Computed values

rVV10 run on W₃MoS₆Se₂ (space group P6̄m2, no. 187), neutral tungsten-on-selenium antisite (WSe), 36-atom cell (remark: doubtful: the moment doesn't fit the electron count, so bands are partly filled on this k-mesh) finished: calculated HOMO-LUMO energy gap ΔEHL = 0.000 eV
RS-DDH run on Sr₃MoO₆ (space group R3̄, no. 148), neutral native strontium interstitial (Srᵢ), 40-atom cell finished: calculated HOMO-LUMO energy gap ΔEHL = 2.487 eV, net μ_spin per cell = 2 μ_B, largest atomic spin magnetic moment = 0.565 μ_B
HSE06 run on Rb₅Co₂O₄ (space group P1̄, no. 2), iridium incorporated on the cobalt sublattice (IrCo) (3-fold site), 1 in 8 finished: calculated HOMO-LUMO energy gap ΔEHL = 1.949 eV, net μ_spin per cell = 18 μ_B, largest atomic spin magnetic moment = 2.558 μ_B
r²SCAN+rVV10 run on GeS₂ (space group P4₂/nmc, no. 137), bismuth incorporated on the sulfur sublattice (BiS), 1 in 16 (remark: doubtful: the moment doesn't fit the electron count, so bands are partly filled on this k-mesh) finished: calculated HOMO-LUMO energy gap ΔEHL = 0.000 eV
vdW-DF3-opt2 run on SbGaTe₃ (space group P1̄, no. 2) finished: calculated HOMO-LUMO energy gap ΔEHL = 0.063 eV
DD-r²SCANH run on InSnI₃ (space group R3̄, no. 148), neutral tin vacancy (VSn), 30-atom cell finished: calculated HOMO-LUMO energy gap ΔEHL = 1.506 eV
LDA run on Ag2ZnSnS4 (space group I-42m), Ru substituting for Sn, 1 in 4 finished: calculated HOMO-LUMO energy gap ΔEHL = 0.000 eV
mBJ run on Ga2AlAs2Sb (space group Pm), neutral As vacancy (site 4 of 4), 24-atom cell finished: calculated HOMO-LUMO energy gap ΔEHL = 0.000 eV
HSE06 run on TiPdSi (space group Pnma, no. 62) finished: calculated HOMO-LUMO energy gap ΔEHL = 0.028 eV
PBEsol run on Sc₄C₃ (space group I4̄3d, no. 220), titanium incorporated on the scandium sublattice (TiSc), 1 in 32 finished: calculated HOMO-LUMO energy gap ΔEHL = 0.000 eV
SCAN+rVV10 run on CuInSSe (space group I212121), Pb substituting for Cu, 1 in 8 finished: calculated HOMO-LUMO energy gap ΔEHL = 0.000 eV
M08-SO run on Cd₄S₃Te (space group P4̄m2, no. 115), antimony incorporated on the sulfur sublattice (SbS) (site 2 of 2), 1 in 12 finished: calculated HOMO-LUMO energy gap ΔEHL = 0.000 eV
GW (G0W0 from r²SCAN) run on BeCdGeO₄ (space group I4̄, no. 82), bismuth incorporated on the germanium sublattice (BiGe), 1 in 5 finished: calculated HOMO-LUMO energy gap ΔEHL = 1.374 eV
PBEsol run on Pb₂CdSeTe₂ (space group P3m1, no. 156) finished: calculated HOMO-LUMO energy gap ΔEHL = 0.188 eV, calculated maximum gap around the Fermi energy = 0.210 eV
HSE06 run on InGa₂P₃ (space group P4̄m2, no. 115), neutral hydrogen interstitial (Hᵢ), 24-atom cell finished: calculated HOMO-LUMO energy gap ΔEHL = 0.000 eV
r2SCAN run on In₆SnP₄As₂Sb (space group C2, no. 5), close pair finished: calculated HOMO-LUMO energy gap ΔEHL = 0.000 eV
HSE06 run on K₂NaRhF₆ (space group Fm3̄m, no. 225), ruthenium incorporated on the rhodium sublattice (RuRh), 1 in 4 finished: calculated HOMO-LUMO energy gap ΔEHL = 2.720 eV, net μ_spin per cell = 1 μ_B, largest atomic spin magnetic moment = 0.878 μ_B
HSE06 run on Zn₄SSeTe₂ (space group R3m, no. 160), bromine incorporated on the selenium sublattice (BrSe) (site 2 of 2), 1 in 6 finished: calculated HOMO-LUMO energy gap ΔEHL = 0.000 eV
HSE06+D3(BJ) run on Zr₆PTe₂₉ (space group Amm2, no. 38) finished: calculated HOMO-LUMO energy gap ΔEHL = 0.000 eV
LDA run on ZnBi₂MnO₆ (space group R3, no. 146), neutral hydrogen interstitial (Hᵢ), 30-atom cell finished: calculated HOMO-LUMO energy gap ΔEHL = 0.174 eV
HSE06 run on chalcopyrite ZnSiAs₂ (space group I4̄2d, no. 122), tellurium incorporated on the arsenic sublattice (TeAs), 25% Te finished: calculated HOMO-LUMO energy gap ΔEHL = 0.000 eV
WC run on In6As5Sb (space group P-4m2), Zn substituting for In (site 3 of 3), 16.7% Zn finished: calculated HOMO-LUMO energy gap ΔEHL = 0.000 eV
HSE12 run on MnPtSe₄ (space group C2/m, no. 12), chromium incorporated on the manganese sublattice (CrMn), 1 in 6 (remark: not the ground state; doubtful: the moment doesn't fit the electron count, so bands are partly filled on this k-mesh) finished: calculated HOMO-LUMO energy gap ΔEHL = 0.000 eV, net μ_spin per cell = 17.75 μ_B, largest atomic spin magnetic moment = 3.919 μ_B
r2SCAN run on antiperovskite Sr₃SnO, lutetium incorporated on the strontium sublattice (LuSr), 16.7% Lu finished: calculated HOMO-LUMO energy gap ΔEHL = 0.000 eV
DD-PBE0 run on chalcopyrite ZnGeAs2 (space group I-42d), W substituting for Zn, 1 in 8 finished: calculated HOMO-LUMO energy gap ΔEHL = 0.100 eV
WC run on In₄As₃Sb (space group Pmm2, no. 25), neutral fluorine interstitial (Fᵢ), 32-atom cell finished: calculated HOMO-LUMO energy gap ΔEHL = 0.000 eV
HISS run on VNb₄O₁₂ (space group P1, no. 1), neutral fluorine interstitial (Fᵢ), 34-atom cell finished: calculated HOMO-LUMO energy gap ΔEHL = 3.534 eV, net μ_spin per cell = 1 μ_B, largest atomic spin magnetic moment = 0.830 μ_B
DD-PBE0 run on MgZnHfO₄ (space group Imma, no. 74), neutral magnesium-on-hafnium antisite (MgHf), 28-atom cell finished: calculated HOMO-LUMO energy gap ΔEHL = 0.000 eV, net μ_spin per cell = 2 μ_B, largest atomic spin magnetic moment = 0.512 μ_B
HSE06+D3(BJ) run on Bi₂Sb₂S₃ (space group R3̄m, no. 166), tin incorporated on the antimony sublattice (SnSb), 1 in 8 finished: calculated HOMO-LUMO energy gap ΔEHL = 0.000 eV
DD-r²SCANH run on GdH₂O₂Cl (space group P2₁/m, no. 11), neutral gadolinium vacancy (VGd), 24-atom cell finished: calculated HOMO-LUMO energy gap ΔEHL = 3.943 eV, net μ_spin per cell = 22 μ_B, largest atomic spin magnetic moment = 6.956 μ_B
HSE06 run on RbGaBr₆ (space group P1, no. 1), sulfur incorporated on the bromine sublattice (SBr) (site 3 of 6), 1 in 18 finished: calculated HOMO-LUMO energy gap ΔEHL = 1.992 eV, net μ_spin per cell = 1 μ_B, largest atomic spin magnetic moment = 0.531 μ_B
SCAN0 run on ZrMoO5 (space group C2/c), N substituting for O (site 2 of 3), 5% N finished: calculated HOMO-LUMO energy gap ΔEHL = 3.818 eV, net μ_spin per cell = 1 μ_B, largest atomic spin magnetic moment = 0.716 μ_B